Simulation summary

Crystal	Symmetry	Theory	Bulk elastic modulus [GPa]
trigonal Al1 Ga4 In1 P6	P3m1	PET-MAD-S 1.6 (machine-learned potential)	77
monoclinic Br1 I1 O1 Sr2	C2/m	PBEsol	20
tetragonal Ge2 Mo1 Ti3	P4/mmm	PBEsol	149
tetragonal In1 Ta3	P4/mmm	HISS+SOC	180